DFT results

According to MACE-MPA-0 (machine-learned potential), Hg₃Zn₃S₂Te₄ (P3m1) has a cell volume per atom of 30.1 Å³/atom.